DFT results

When CdSiSb2 (P-4m2) is calculated with r²SCAN+rVV10, the density is 5.30 g/cc, the energy of cohesion is 2.82 eV per atom and the DOS(EF) is 0.095 per eV per atom.
When HO2Sc (R-3m, #166) is calculated with DFT (r2SCAN), the cell volume per atom is 10.0 Å^3/atom.
When B2C14Ca (Cmm2, #35) is calculated with r²SCAN, quasi-harmonic to first order, the mean linear thermal expansion coefficient at 300 K from r2SCAN is 0.0 10⁻⁶/K, the average linear thermal expansion coefficient from 300 to 1000 K calculated with r2SCAN is 2.1 10⁻⁶/K, the thermodynamic Gruneisen parameter γth at T = 300 K from the r2SCAN meta-GGA is 0.00 and the thermal pressure coefficient αK_T at 300 K calculated with r²SCAN is 0.00 MPa/K.
When ordered Hf1.5Zr0.5B3 (Amm2, #38) (spin-orbit: if heavy) is calculated with the bands' velocities (r²SCAN, with PBEsol's spin-orbit correction), the r2SCAN plasma energy including any spin-orbit correction is 4.13 eV.
We ran DFT (r2SCAN) on CoFe2Ni3Pt3 (C2, #5) and found that its site magnetic moment (max.) is 3.25 Bohr magnetons, its saturation magnetization is 1.17 T, its absolute DOS spin polarization at EF is 60 % and its energetic preference for ferromagnetism over the lowest-lying alternative ordering is 67 meV per magnetic atom.
When AsLiO5Si (P321, #150) is calculated with DFT (r2SCAN), the elastic shear modulus is 81 GPa and the elastic modulus (E) is 202 GPa.
When Bi5In2O12 (C2/m, #12) is calculated with DFT (r2SCAN), the cell volume per atom is 14.5 Å^3/atom.
We ran DFT (r2SCAN) on the (010) ordered Sn0.25Ge0.75O2 surface (Cmmm, #65) and found that its E_surf is 1.18 J m-2.
When O12VW6 (P1, #1) is calculated with DFT (r2SCAN), the bulk modulus B0 is 106 GPa.
We ran DFT (r2SCAN) on SrCa2 (Fd-3m) and found that its density is 1.88 g/cc, its decomposition energy ΔEd (compound minus competing phases) is 40 meV atom⁻¹, its energy of cohesion is 1.95 eV per atom and its DOS(EF) is 1.17 per eV per atom.
We ran r²SCAN+rVV10 on Ba3Sn2O5S2 (I4/mmm) and found that its bulk modulus B0 is 90 GPa.
When the (001) AgHfMg2Rh2 surface (P4/mmm, #123) is calculated with DFT-PBEsol, the E_surf is 1.06 J m-2.
We ran r²SCAN+rVV10 on the (11-21) Al2GaKP4Sn surface (P6_3mc, #186) (remark: may be polar) and found that its E_surf is 1.04 J m-2.
When GdO6RbTi2 (Cmc2_1, #36) is calculated with DFT (r2SCAN), the density is 5.84 g/cc, the decomposition energy ΔEd (compound minus competing phases) is 56 meV atom⁻¹ and the energy of cohesion is 6.35 eV per atom.
When Au3Ba2Bi3Sr4 (I4/mmm, #139) is calculated with r²SCAN+rVV10, the cell volume per atom is 32.4 Å^3/atom.
When O8PdRe2 (C222_1, #20) is calculated with vdW-DF3-opt2, the formation energy is -1.42 eV per atom.